When TaNbP2 (space group Imm2) (+1% uniaxial strain along [100]) is calculated with PBE, the longest Nb–neighbour distance in the first coordination sphere is 2.549 Å and the average lateral strain is -0.330 %.
When Mo₄SSe₇ (space group P3m1) (under biaxial strain of -1% in the (0001) plane) is calculated with HSE06@PBE, the theoretical bandgap is 1.06 eV.
When In₃GaN₄ (space group Pm) (under biaxial strain of +1% in the (001) plane) is calculated with PET-OMAD-S (machine-learned potential), the average volume per atom is 14.6 Å^3/atom.
We ran r2SCAN on Sn₂Si₃C₂Ge₃ (space group R3m) (under biaxial strain of +2.4% in the (0001) plane) and found that its DOS near EF (about ±0.2 eV) is 0.086 states/eV per atom.
We ran PBE on HfTiMo₂C₄ (space group C2/m) (-3% uniaxial deformation along [010], cell otherwise fixed) and found that its DOS near EF (about ±0.2 eV) is 0.280 states/eV per atom, its strain energy Es is 17.93 meV per atom and its applied uniaxial stress (σ > 0 for tension) is -18.52 GPa.
We ran PBE on Sr₂Pt₅Zn₅ (space group Amm2) and found that its DOS near EF (about ±0.4 eV) is 0.384 states/eV per atom.
We ran PBEsol on InAlN₂ (space group P3m1) and found that its average volume per atom is 12.9 Å^3/atom.
We ran PBE on Cs6K3MnSb4 (space group P63/mmc) and found that its unit cell dimension a is 11.18 Å and its lattice parameter c is 11.71 Å.